Q: What does mTASK give for zinc blende SiGe?
A: The theoretical smallest direct gap is 3.095 eV.